First-principles data

the reaction Ru(chd)(CO)2* → Ru(CO)2* + chd* on Al/Ru-terminated RuAl(110) (chd: 1,3-cyclohexadiene) was studied in harmonic transition-state theory on r2SCAN+rVV10//rev-vdW-DF2 (remark: the same calculation in rev-vdW-DF2 missed its lab check on barriers; DFT didn't follow the whole path; the slab's lower magnetic state isn't used), where its log10 of the forward rate constant in s⁻¹ (200 °C) equals 2.0, its log10 of the forward rate constant in s⁻¹ (300 °C) equals 4.0, its log10 of the forward rate constant in s⁻¹ (400 °C) equals 5.4 and its log10 of the backward rate constant in s⁻¹ (300 °C, per site at unit coverages) equals 3.4.

Within harmonic transition-state theory on rev-vdW-DF2, the bond scission of adsorbed (CH₃)₂NNH₂ that gives CH₃N(CH₂)NH₂* and H* on nickel (111) (remark: this method missed its lab check on barriers) is found to have a log10 of the forward rate constant in s⁻¹ (200 °C) of 6.6, a log10 of the forward rate constant in s⁻¹ (300 °C) of 7.7, a log10 of the forward rate constant in s⁻¹ (400 °C) of 8.6, a log10 of the backward rate constant in s⁻¹ (300 °C, per site at unit coverages) of 6.3 and a log10 of the reaction probability per collision from the gas (300 °C) of 0.0.

the reaction Ru(PF3)* → Ru* + PF3* on Ru(0001) precovered with 5.9 CO per nm² (1.02 nm² cell) was studied in harmonic transition-state theory on optB88-vdW//rev-vdW-DF2 (remark: the same calculation in rev-vdW-DF2 missed its lab check on clean surfaces' barriers; a bond is so stretched that an adsorbate may be little more than its pieces; a ligand is bound by another atom than usual), where its log10 of the forward rate constant in s⁻¹ (200 °C) equals 9.1, its log10 of the forward rate constant in s⁻¹ (300 °C) equals 9.7 and its log10 of the forward rate constant in s⁻¹ (400 °C) equals 10.0.

the reaction SiHF3* → SiF3* + H* on Si-terminated ZrSi2(021) (axes c < a < b) was studied in harmonic transition-state theory on rev-vdW-DF2 (remark: this method missed its lab check on barriers), where its log10 of the forward rate constant in s⁻¹ (200 °C) equals 10.6, its log10 of the forward rate constant in s⁻¹ (300 °C) equals 10.8, its log10 of the forward rate constant in s⁻¹ (400 °C) equals 11.0, its log10 of the backward rate constant in s⁻¹ (300 °C, per site at unit coverages) equals 1.6 and its log10 of the reaction probability per collision from the gas (300 °C) equals -2.8.

the reaction MoH2Cp2* → MoH2(Cp)* + (Cp)* on Si-terminated tetragonal MoSi2(112) precovered with 4.8 CH3 per nm² (1.65 nm² cell) was studied in harmonic transition-state theory on optB88-vdW//rev-vdW-DF2 (remark: the same calculation in rev-vdW-DF2 missed its lab check on clean surfaces' barriers; the surface itself rearranges; the layer rearranges into a higher form than its reference, and a lower one may exist; DFT didn't follow the whole path; may be too fast, as any rise to the separated fragments isn't counted), where its log10 of the forward rate constant in s⁻¹ (200 °C) equals -15.2, its log10 of the forward rate constant in s⁻¹ (300 °C) equals -10.3, its log10 of the forward rate constant in s⁻¹ (400 °C) equals -6.9 and its log10 of the reaction probability per collision from the gas (300 °C, if the layer doesn't block it) equals -22.6.

Within harmonic transition-state theory on optB88-vdW//rev-vdW-DF2, the reaction Rh(acac)(cod)* → Rh(CH3C(O)CHC(CH2)O)(cod)* + H* on Rh(211) precovered with 5.6 Al per nm² (1.78 nm² cell, acac: acetylacetonate, cod: 1,5-cyclooctadiene) (remark: the same calculation in rev-vdW-DF2 missed its lab check on clean surfaces' barriers; it may split as it lands; may be too fast, as any rise to the separated fragments isn't counted) is found to have a log10 of the forward rate constant in s⁻¹ (200 °C) of 7.5, a log10 of the forward rate constant in s⁻¹ (300 °C) of 8.5 and a log10 of the forward rate constant in s⁻¹ (400 °C) of 9.2.

splitting of CH₂CCH* into CH₂* + CHC* on the mixed hafnium/nitrogen-terminated HfN(100) surface was studied in harmonic transition-state theory on r2SCAN+rVV10//rev-vdW-DF2 (remark: the same calculation in rev-vdW-DF2 missed its lab check on barriers), where its log10 of the forward rate constant in s⁻¹ (200 °C) equals 1.1, its log10 of the forward rate constant in s⁻¹ (300 °C) equals 3.1, its log10 of the forward rate constant in s⁻¹ (400 °C) equals 4.5 and its log10 of the backward rate constant in s⁻¹ (300 °C, per site at unit coverages) equals 7.6.

the loss of one Cl atom from adsorbed IrCl(CO)₃ to the Ir(111) surface, leaving Ir(CO)₃* and Cl*, at a zinc precoverage of 15.5 atoms per nm² (1.03 nm² cell) was studied in harmonic transition-state theory on RPBE//rev-vdW-DF2 (remark: it may split as it lands; DFT didn't follow the whole path; may be too fast, as any rise to the separated fragments isn't counted), where its log10 of the forward rate constant in s⁻¹ (200 °C) equals 11.0, its log10 of the forward rate constant in s⁻¹ (300 °C) equals 11.3 and its log10 of the forward rate constant in s⁻¹ (400 °C) equals 11.5.

Within harmonic transition-state theory on rev-vdW-DF2, the surface reaction MoBr₄_ad → MoBr₃_ad + Br_ad on Si-terminated Mo₃Si(110) in the presence of 5.9 coadsorbed I per nm² (1.35 nm² cell) (remark: this method missed its lab check on clean surfaces' barriers; an adsorbed state may be short-lived; may be too fast, as any rise to the separated fragments isn't counted) is found to have a log10 of the forward rate constant in s⁻¹ (200 °C) of 5.5, a log10 of the forward rate constant in s⁻¹ (300 °C) of 6.5 and a log10 of the forward rate constant in s⁻¹ (400 °C) of 7.2.

Within harmonic transition-state theory on rev-vdW-DF2, the reaction H2O* → OH* + H* on Mo(110) precovered with 2.3 (EtCp) per nm² (1.75 nm² cell) (remark: this method missed its lab check on clean surfaces' barriers) is found to have a log10 of the forward rate constant in s⁻¹ (200 °C) of 12.2, a log10 of the forward rate constant in s⁻¹ (300 °C) of 12.3, a log10 of the forward rate constant in s⁻¹ (400 °C) of 12.4 and a log10 of the backward rate constant in s⁻¹ (300 °C, per site at unit coverages) of -1.7.

Within harmonic transition-state theory on rev-vdW-DF2, the surface reaction AlI₃* → AlI₂* + I* over θ-CuAl₂(101) (Al/Cu termination) (remark: this method missed its lab check on barriers) is found to have a log10 of the forward rate constant in s⁻¹ (200 °C) of 12.2, a log10 of the forward rate constant in s⁻¹ (300 °C) of 12.2, a log10 of the forward rate constant in s⁻¹ (400 °C) of 12.2, a log10 of the backward rate constant in s⁻¹ (300 °C, per site at unit coverages) of 11.5 and a log10 of the reaction probability per collision from the gas (300 °C) of 0.0.

the reaction Al(N(CH3)2)Cl* → Al(N(CH3)2)* + Cl* on Al/Cu-terminated η2-CuAl(001) (axes b < c < a) was studied in harmonic transition-state theory on optB88-vdW//rev-vdW-DF2 (remark: the same calculation in rev-vdW-DF2 missed its lab check on barriers), where its log10 of the forward rate constant in s⁻¹ (200 °C) equals 5.4, its log10 of the forward rate constant in s⁻¹ (300 °C) equals 6.6, its log10 of the forward rate constant in s⁻¹ (400 °C) equals 7.5 and its log10 of the backward rate constant in s⁻¹ (300 °C, per site at unit coverages) equals 8.3.

the reaction HfCpCl3* + H* → HfCpCl2* + HCl* on Si-terminated HfSi(210) (axes b < c < a) was studied in harmonic transition-state theory on RPBE//rev-vdW-DF2 (remark: a reactant or product has no intact minimum), where its log10 of the forward rate constant in s⁻¹ (200 °C, per site at unit coverages) equals -1.8, its log10 of the forward rate constant in s⁻¹ (300 °C, per site at unit coverages) equals 1.0 and its log10 of the forward rate constant in s⁻¹ (400 °C, per site at unit coverages) equals 3.0.

Within harmonic transition-state theory on rev-vdW-DF2, the reaction hfac* + HI* → Hhfac* + I* on Cu(111) (Hhfac: hexafluoroacetylacetone (enol), hfac: hexafluoroacetylacetonate) (remark: this method missed its lab check on barriers; the path may rise further; only an estimate, as no saddle converged) is found to have a log10 of the forward rate constant in s⁻¹ (200 °C, per site at unit coverages) of 11.0, a log10 of the forward rate constant in s⁻¹ (300 °C, per site at unit coverages) of 11.2, a log10 of the forward rate constant in s⁻¹ (400 °C, per site at unit coverages) of 11.4 and a log10 of the backward rate constant in s⁻¹ (300 °C, per site at unit coverages) of 0.6.

Within harmonic transition-state theory on optB88-vdW//rev-vdW-DF2, the dissociation of adsorbed O₂ into 2 O adatoms on Si-terminated tetragonal WSi₂(112) at an initial O coverage of 12.9 nm⁻² (1.24 nm² cell) (remark: the same calculation in rev-vdW-DF2 missed its lab check on clean surfaces' barriers; the surface itself rearranges; the layer rearranges into a higher form than its reference, and a lower one may exist; it may split as it lands; may include a further rebuilding of the surface) is found to have a log10 of the forward rate constant in s⁻¹ (200 °C) of 9.1, a log10 of the forward rate constant in s⁻¹ (300 °C) of 9.9 and a log10 of the forward rate constant in s⁻¹ (400 °C) of 10.4.

Within harmonic transition-state theory on RPBE//rev-vdW-DF2, the reaction NiCp(NO)* → Ni(cyclo[CCHCHCHCH])(NO)* + H* on Ni/Si-terminated NiSi(111) precovered with 2.6 N(CH3)2 per nm² (1.16 nm² cell) (remark: the layer rearranges into a higher form than its reference, and a lower one may exist; an adsorbed state may be short-lived; a lower path may have been missed; may be too fast, as any rise to the separated fragments isn't counted; the reactant is unbound in this method, so this means little) is found to have a log10 of the forward rate constant in s⁻¹ (200 °C) of -2.8, a log10 of the forward rate constant in s⁻¹ (300 °C) of 0.1 and a log10 of the forward rate constant in s⁻¹ (400 °C) of 2.1.